Simulation summary

Mg₂PbGeBi₄ [No. 82] was studied in GGA-PBEsol, where its volume equals 36.4 Å³ per atom.